Calculated properties

| crystal | space group | case | theory | remark | result |
|---|---|---|---|---|---|
| Sr4MgZnB4O12 | C2/m, No. 12 | - | MACE-MPA-0+D3(BJ) (machine-learned potential) | - | volume 11.6 A^3/atom |
| 1T-PtSe2 | - | two-dimensional (2D) nanosheet, 3L | GGA-PBE | doubtful | density of electronic states g(E) within roughly 0.2 eV on either side of the Fermi level 0.170 states/eV per atom |
| In3Al3SbP5 | Cm, No. 8 | - | DFT-LDA | - | formation energy -0.33 eV/atom |
| PtTe | R-3m | sheet, 1 layer | PET-OMAD-S (machine-learned potential) | doubtful: it includes the strain energy of another functional's geometry | formation energy -0.19 eV/atom |
| orthorhombic BaI2(001) | Pnma, No. 62 | 5.4 Å thick layer | HSE06@PBE | - | valence band maximum below the vacuum level 7.38 eV |
| Bh-ordered CoPt(11-20) | - | 6.7 Å thick layer | GGA-PBE | - | work function 4.55 eV |
| AlCu | - | slab cut parallel to the (10-10) plane, t_film ≈ 7 Å, surface ∥ parent {211}_cubic | r²SCAN | - | work function 4.31 eV |
| RbAlHf2S6 | P4/mmm | - | mBJ | doubtful | effective mass of electrons 0.53 m0 |
| Si2GeN4 | P2_1/m, No. 11 | - | r²SCAN | - | volume 11.0 A^3/atom |
| ordered Ge0.5Si2.5N4 | Pm, No. 6 | neutral interstitial silicon, 28-atom host supercell, chemical potentials taken from the elemental phases | WC | doubtful: it includes the strain energy of another functional's geometry | E_form 2.43 eV |
| HfTiCO | R3m | Sn substituting for Ti, 1 in 7 | r²SCAN+rVV10 | doubtful: it includes the strain energy of another functional's geometry | ΔE_sub 4.57 eV |
| PdNiGeSi(010) | Pmc2_1, No. 26 | 5.9 Å thick layer | DFT-LDA | - | work function 4.56 eV |
| CsFeS2 | Imm2, No. 44 | - | B3LYP | - | computed width of the largest electronic gap close to EF 2.742 eV; computed energy gap between occupied and unoccupied states 2.742 eV; maximum local spin moment 3.429 μB |
| W4Ag | I4/mmm | - | GGA-PBEsol | - | volume 16.0 A^3/atom |
| CdZnSSe | Pmm2 | under +0.75% of biaxial strain in the (100) plane ({100} on the underlying tetragonal axes) | GGA-PBEsol | - | length of lattice vector a 3.969 angstrom; unit cell dimension b 4.085 angstrom; unit cell dimension c 5.830 angstrom |
| B1 InN(001) | - | 9.3 Å thick layer | WC | - | density of electronic states g(E) within roughly 0.2 eV on either side of the Fermi level 0.179 states/eV per atom |